## ordered Hf0.5Zr0.5O2 (Cmmm), Mn_i
r2SCAN with HSE06 band edges results
remark: a lower state may be missing; a further charge may be stable
upper limit of the stable charge-state range: 4 e
q_min (lowest stable charge state): -3 e

## Si(CH2SiH3)(OH)2-NHSiH3 + NH4⁺/F⁻ (aqueous Si–N cleavage, SiCN cluster model), 3 further explicit waters, etchant at 1 mol/L, its parts already together, associative path
PBE0-D3(BJ)/SMD//B3LYP-D4 results
remark: this method missed its lab check; in ωB97M-V/SMD it lies below a neighboring minimum, so is no barrier from that side
free energy of the H-transfer transition state TS3 relative to the isolated reactants at 25 °C: 32.9 kJ mol⁻¹
ΔG(isolated reactants → Si–N cleavage TS4) at 25 °C: 38.0 kJ mol⁻¹